{"compound": "isolated neutral Y–Te diatomic system", "system": "different orbitals for different spins, lowest state found", "method": "scalar-relativistic Hartree-Fock", "remark": "unlike r2SCAN's", "Nα − Nβ at R = 0.4 Å": 3, "Nα − Nβ at R = 0.45 Å": 3, "Nα − Nβ at R = 1.1 Å": 3, "Nα − Nβ at R = 1.5 Å": 3}
{"compound": "rutile-structured TiO2", "system": "(111) film strained 50% of the way to the lattice of SnO2, space group Cc", "method": "PBEsol", "remark": "not checked against measurements", "energy of the strained cell relative to the stress-free cell [meV per formula unit]": 42.1, "½(σ11 + σ22) in the film plane (positive when tensile) [GPa]": 7.4, "in-plane strain εa imposed through the basal lattice constant (tensile > 0) [%]": 1.91, "c-parameter misfit strain imposed on the film plane (+ tensile, − compressive) [%]": 4.63}
{"compound": "the reaction Rh(C2H4)2(acac)* → Rh(CH3C(O)CHC(CH2)O)(C2H4)2* + H* on Rh(111) precovered with 23.5 B per nm²", "system": "1.57 nm² cell, acac: acetylacetonate", "method": "rev-vdW-DF2", "remark": "this method missed its lab check on clean surfaces' barriers; the layer has a lower arrangement that the search missed; the search may have missed a lower arrangement of the layer; it binds differently on the clean surface; the clean surface's cell may differ in width", "transition-state destabilization relative to the clean surface, both energies referenced to the gas (positive = less stable) [eV]": 1.21}
{"compound": "hydrolytic cleavage of the silicon–oxygen bond of the SiO2 model compound SiF3-OSi(OSiH3)3 by H3O⁺ in aqueous acid", "system": "plus 3 explicit H2O, etchant conc. 1 M, proceeding associatively", "method": "PBE0-D3(BJ)/SMD//B3LYP-D4", "remark": "this method missed its lab check; probably too high, as the hydronium must stay beside the bond", "ΔG(TS4) vs. separated reactants (Si–O cleavage, 25 °C) [kJ/mol]": 67.9, "Gibbs energy ΔG of the post-reactive complex relative to the reactants at infinite separation (25 °C) [kJ/mol]": 47.9}
{"compound": "thermal ALD of Mo on Mo(110) from MoO2(acac)2, then Al(CH3)3", "system": "doses: 10 Pa for 2 s then 100 Pa for 10 s, with 5 s purges, acac: acetylacetonate", "method": "a mean-field microkinetic model on r2SCAN+rVV10//rev-vdW-DF2 (worse than guessing on published processes)", "remark": "this model missed its lab check; the model has no sink for the precursor's carbon, so any that stays limits growth; saturation is unsure, as dense layers rebuild the surface; no growth of Mo, with solid C favoured; that may be false, as this functional puts deposition too far uphill", "net GPC (Mo, 200 °C) [atoms/nm²]": 0.00}
{"compound": "Te_S defect in a free-standing 1T-PtS2 monolayer", "method": "rev-vdW-DF2", "remark": "such values missed their lab check", "ε(+/0) − Ev [eV]": -0.32, "Ec − ε(+/0) [eV]": 2.08, "charge-state transition energy E(+1/0) on the absolute vacuum scale [eV]": -6.88}
{"compound": "amorphous InGaZnO4 of low density (5.24 g/cm³)", "system": "O atom (neighbours Ga at 1.88 Å (which has 4 O), Ga at 1.92 Å (5 O), In at 2.11 Å (4 O); 3.41 Å from the defect) at an O vacancy (charge 0; the missing O was bonded to 2 In and 2 Zn; nearest metals In at 1.8 Å, In at 2.2 Å, Zn at 2.5 Å and Zn at 2.6 Å), 1 eV broadening, energy scale calibrated to ZnO's measured peak", "method": "LAK with a full core hole on r2SCAN geometries", "remark": "such values missed their lab check; a learned potential made the glass", "X-ray absorption onset E_onset at the O K edge (0.25 Mb criterion) [eV]": 531.30, "center of gravity of the O K-edge absorption from 528 to 548 eV [eV]": 538.75, "photon energy of the 1st of 5 absorption maxima at the oxygen K edge [eV]": 532.1, "photon energy of O K-edge absorption peak 2 of 5 [eV]": 535.4, "O K-edge absorption peak energy (3rd of 5 peaks) [eV]": 537.4, "location of the 4th of 5 maxima in the O K-edge absorption cross-section [eV]": 539.9}
{"compound": "amorphous HfO2 with 6.7 OH per nm²", "system": "surface Hf atom (bonded to 6 O, and to Br of the adsorbate; 3.1 Å below the adsorbate-free surface's top heavy atom) beside intact adsorbed HfBr4, coverage 0.84 per nm²", "method": "PBEsol ΔSCF on r2SCAN+rVV10 geometries", "remark": "its lab check passed, but had no case like this; one small patch, and a learned potential made the glass; less sure for a transition metal in a compound", "XPS chemical shift of Hf 4f7/2 from the substrate component [eV]": 0.43}
{"compound": "OH-terminated amorphous Al2O3 (7.2 OH nm⁻²)", "system": "reaction [C2H3O2]* + WF6 → F* + [C2H3O2]WF5* at a full inhibitor layer of acetic acid (bound by AcOH + OH* → C2H3O2* + H2O; 5.4 per nm²), 1.11 nm² supercell", "method": "r2SCAN+rVV10", "remark": "an unconfirmed saddle; one patch of a glass that a learned potential made; other bonds change too; the reference layer relaxed to a lower form; the slab has a lower form", "QTAIM charge of the reacting Al atom at the transition state [e]": 2.60, "QTAIM charge of the reacting O atom at the transition state [e]": -1.18, "QTAIM charge of the reacting W atom at the transition state [e]": 3.44, "QTAIM charge of the reacting F atom at the transition state [e]": -0.83}
{"compound": "amorphous InGaO_x (In/Ga = 1/2)", "system": "Ga atom (bonded to 5 O; 3.18 Å from the defect) at an O vacancy holding two H (charge 0; as two H on metals; the missing O was bonded to 1 In and 2 Ga; nearest metals Ga at 1.9 Å, In at 2.4 Å, In at 3.1 Å, Ga at 3.3 Å and Ga at 3.4 Å)", "method": "HSE06 on r2SCAN geometries", "remark": "such values missed their lab check; a learned potential made the glass; includes a lasting rearrangement of the glass", "C_Q(⁷¹Ga) [MHz]": -19.6}
{"compound": "Rh(CH2CHCH)* on Al/Rh-terminated RhAl(110)", "method": "optB88-vdW//rev-vdW-DF2", "remark": "the same calculation in rev-vdW-DF2 missed its lab check", "formation energy (reference species: Rh(s), CH4(g), H2(g)) [eV]": 3.56}
{"compound": "interstitial F atom at the Ru(0001)/CoSi2(111) coincidence interface with Si termination on the CoSi2 side", "system": "interfacial solute density of one atom per 0.86 nm², 7:13 surface cells in coincidence at 5.2°, ruthenium layer strained by 2% and 2%", "method": "r²SCAN", "remark": "this method missed its lab check; an idealized interface, with no sites tried inside the Ru; the conductor would break within itself first", "Rice-Wang strengthening energy per solute atom (positive = strengthening, negative = embrittling), solute remaining on the Ru surface [eV]": -2.63, "areal change in interface separation energy caused by the solute, solute left on the Ru surface [J/m^2]": -0.49}
{"compound": "bare TiN(100)", "system": "reaction [C4H9S]* + HfCl4 → Cl* + [C4H9S]HfCl3 at a full inhibitor layer of butanethiol (bound by BuSH → C4H9S* + ½ H2; 5.6 per nm²), less one molecule per cell,, 1.78 nm² cell", "method": "optB88-vdW//r2SCAN+rVV10", "remark": "not checked against measurements; from a constrained structure, not a true saddle; the constraint may raise the top; the products lie above the transition state; the reference layer relaxed to a lower form", "apparent activation energy relative to the separated reactants [eV]": 0.55}
{"compound": "Rh_2 supported on single-layer h-BN", "system": "no reaction with the surface", "method": "r2SCAN+rVV10", "remark": "this method missed its lab check", "energy of the heaped or upright form less the flat-lying form [eV]": 0.29}
{"compound": "Mg substituting for one Si atom at a depth of 1.5 Å in Si-terminated CoSi2(111)", "method": "rev-vdW-DF2", "remark": "metastable, as the impurity lies lower away from the site", "height of Mg relative to the top atomic plane of the clean surface [angstrom]": -1.41, "shift of Mg from its lattice site [angstrom]": 0.05, "shortest d(Mg–Co) [angstrom]": 2.42, "shortest d(Mg–Si) [angstrom]": 2.66, "Bader charge on Mg [e]": 1.48, "largest atomic displacement in the host lattice [angstrom]": 0.18}
{"compound": "beta-Ga2O3", "system": "Ni atom occupying a Ga lattice site (Ni_Ga), charge 0, spin 1/2, on the Ga site with 6 O at a mean 2.00 Å, about C1 symmetry, nucleus: O with 3 Ga at 1.88 to 2.13 Å and 1 Ni at 1.89 Å, 1.89 Å from the atom with the most spin", "method": "HSE06", "¹⁷O Fermi contact term [MHz]": -5.83, "axial component of the ¹⁷O hyperfine tensor, (A∥ − A_iso)/2 [MHz]": 3.72, "Voronoi atomic spin population ρ [electrons]": -0.031, "p-projected spin magnetization within the atom's PAW sphere [electrons]": -0.027}
{"compound": "zircon-type HfSiO4", "system": "As hopping between interstitial positions, path: the lowest for long-range travel along one line, charge -1", "method": "HSE06", "remark": "not checked against measurements", "migration energy barrier [eV]": 0.76}
{"compound": "O-precovered Ru(0001) (0.25 ML, hcp sites, 2×2)", "system": "Cl atom (in BCl2; bonded to B) of reacted BCl3 (split into BCl2 (on O and Ru) and Cl (on Ru)), coverage = 0.99/nm2", "method": "RPBE ΔSCF on r2SCAN+rVV10 geometries", "remark": "its lab check passed, but had no case like this; other products may be lower", "Cl 2p3/2 BE (vs. EF, one-point calibration to experiment) [eV]": 199.65}
{"compound": "Cl-passivated Si0.5Ge0.5(100)-2×1 (1 Cl/dimer atom) at an added O coverage of 3.3 atoms nm⁻²", "system": "removal of one surface atom as GeO(g), 1.23 nm² surface cell", "method": "r2SCAN+rVV10", "remark": "not checked against measurements; a rebuilt layer, which a real surface needn't reach; an upper bound; one random arrangement of the alloy", "ΔE_rem (minimum over sites found, any ligands supplied by the surface) [eV]": 4.86}
{"compound": "α-quartz SiO2", "space_group": "P3221", "system": "B at an interstitial site (B_i), in the q = +1 charge state", "method": "r²SCAN", "remark": "such values missed their lab check; the frozen core may make Si's shifts 10 to 20% too large", "initial-state Si 2p BE shift vs. pristine bulk (one atom, 2.1 Å from defect center) [eV]": 1.01, "initial-state Si 2p BE shift vs. pristine bulk (one atom, 2.7 Å from defect center) [eV]": 0.50, "initial-state Si 2p BE shift vs. pristine bulk (one atom, 3.4 Å from defect center) [eV]": 1.73, "initial-state Si 2p BE shift vs. pristine bulk (one atom, 3.5 Å from defect center) [eV]": 1.68}
{"compound": "a-Si3N4 with an areal density of 4.3 per nm² for NH2 and 4.3 per nm² for NH", "system": "tetrakis(dimethylamido)hafnium adsorbed on a full inhibitor layer of benzotriazole (bound by benzotriazole + NH2* → C6H4N3* + NH3; 3.4 per nm²), less one molecule per cell,, 1.16 nm² periodic slab, gas held at 10 Pa", "method": "transition-state theory on r2SCAN+rVV10", "remark": "not checked against measurements; one patch of a glass that a learned potential made; the slab has a lower form; with estimated vibrations", "log10(equilibrium coverage) of the molecularly adsorbed species at 250 °C, as a fraction of sites and with reactions neglected": -6.0}
{"compound": "zincblende AlN with 4.17% of the cations replaced by Hf and 4.17% of the anions by C", "system": "cell and ions relaxed to zero stress, single Al46Hf2C2N46 SQS cell", "method": "r2SCAN+rVV10", "remark": "not checked against measurements", "cell length a [angstrom]": 4.398}
{"compound": "borosilicate glass with a 4:15 molar ratio of boron to silicon (model composition Si30B8O72)", "system": "one Ar atom, lowest-energy interstitial site of one cell, centre 3.57 Å from the nearest pristine host atom, shortest contact with the host Ar···O 3.58 Å, static configuration", "method": "r2SCAN+rVV10", "remark": "the glass is a bond-switching model", "highest harmonic frequency from the guest-only partial Hessian [cm^-1]": 40, "harmonic vibrational frequency of the guest's 2nd highest mode with the glass atoms frozen [cm^-1]": 20}
{"compound": "amorphous InGaO_x (In/Ga = 2/1)", "system": "O atom (bonded to 3 In and 1 Ga; 2.69 Å from the defect) at an O vacancy (charge 0; the missing O was bonded to 4 In; nearest metals In at 1.9 Å, In at 2.1 Å, In at 2.2 Å, In at 2.6 Å and In at 3.6 Å)", "method": "r²SCAN", "remark": "not checked against measurements; a learned potential made the glass; it may ionize in a larger cell; with the core hole its sign may differ", "initial-state O 1s core-level binding energy shift relative to the O average in the defect-free film [eV]": 0.02, "O 1s BE shift (initial state only, same atom, defective minus pristine) [eV]": 0.21}
{"compound": "WOCl(a) → WCl(a) + O(a) on the Si-terminated (112) face of the tetragonal polymorph of WSi2", "method": "harmonic transition-state theory on optB88-vdW//rev-vdW-DF2", "remark": "the same calculation in rev-vdW-DF2 missed its lab check on barriers; a much lower path may exist", "base-10 logarithm of the forward reaction rate constant in s⁻¹ at 200 °C": -0.1, "base-10 logarithm of the forward reaction rate constant in s⁻¹ at 300 °C": 2.2, "base-10 logarithm of the forward reaction rate constant in s⁻¹ at 400 °C": 3.8}
{"compound": "amorphous In-Ga-Zn oxide (In:Ga:Zn = 2:1:1)", "system": "O atom (bonded to 2 In and 2 Zn; 2.62 Å from the defect) at an O vacancy holding one H (charge +1; as H on metal; the missing O was bonded to 1 In, 1 Ga and 2 Zn; nearest metals In at 1.9 Å, Zn at 2.0 Å, Zn at 2.1 Å, Ga at 2.2 Å and Ga at 3.6 Å)", "method": "r²SCAN", "remark": "such values missed their lab check; a learned potential made the glass", "¹⁷O quadrupolar coupling constant C_Q [MHz]": -2.38, "EFG asymmetry parameter η": 0.60}
{"compound": "gas-phase dissociative electron attachment e⁻ + SiF3(OMe) → SiF3⁻ + OCH3", "method": "PBE0-D3(BJ)//ωB97X-D3(BJ)", "remark": "not checked against measurements", "0 K thermochemical threshold energy [eV]": 2.79}
{"compound": "interstitially incorporated O2 molecule in amorphous indium-zinc oxide (In:Zn molar ratio of 1:3)", "system": "at a site beside a void where it rests at charge -1 as a superoxide ion, with O bonded to Zn at 2.15 Å, Zn at 2.31 Å, and O bonded to Zn at 2.06 Å, Zn at 2.21 Å", "method": "DD-PBE0", "remark": "a learned potential made the glass; not checked against measurements, and a related check on crystals missed; one site in one model", "Ec − ε(-/2-) [eV]": 0.60}
{"compound": "isolated neutral Ti–Au diatomic system", "system": "lowest-energy electronic solution found, vs. two non-interacting atoms", "method": "scalar-relativistic Hartree-Fock", "remark": "not checked against measurements", "pair interaction energy at an interatomic distance of 2.2 Å [eV]": -0.030}
{"compound": "gas-phase dissociative electron attachment e⁻ + GeCl4(NMe3) → GeCl4⁻ + NMe3", "method": "r2SCAN-D4//ωB97X-D3(BJ)", "remark": "not checked against measurements", "0 K thermochemical threshold energy [eV]": -1.83}
{"compound": "Si(111) whose top-layer Si atoms each carry one H", "system": "etch step Cl(g) → Cl (on the site's own Si), with the surface's Si-Si (the named bond) parted (the first reaction of Cl• near the Si-Si back bond of (*Si)2SiCl2; once the site has reacted with 1 HCl), 1.15 nm² surface cell", "method": "RPBE//r2SCAN+rVV10", "remark": "not checked against measurements; the path was followed in a higher electronic state; without the halogen atom's spin-orbit coupling", "product energy with respect to the separated reactants [eV]": -1.41}
{"compound": "B1 MgO", "system": "P atom occupying an O lattice site (P_O), charge +2, spin 1/2, about C2 symmetry, nucleus: P with 1 O at 1.74 Å and 4 Mg at 2.24 to 2.41 Å, part of the defect and with the most spin", "method": "r2SCAN on HSE06 geometries", "remark": "this charge is never the stable one", "Voronoi atomic spin population ρ [electrons]": 0.556}